Simulation summary

Within transition-state theory on optB88-vdW//r2SCAN+rVV10, tetrakis(ethylmethylamido)hafnium adsorbed on Si(100)-(2×1) with one Si–NH2 and one Si–H per dimer and all Si–NH2 sites along the same edge of the row (in-plane cell area 1.18 nm²) (remark: not checked against measurements; crowded by its periodic images) is found to have an Arrhenius activation energy for molecular desorption (250 °C) of 1.10 eV, a log10 of the first-order rate constant for molecular desorption in s⁻¹ at 150 °C of 8.0, a log10 of the first-order rate constant for molecular desorption in s⁻¹ at 250 °C of 10.5 and a log10 of the first-order rate constant for molecular desorption in s⁻¹ at 350 °C of 12.2.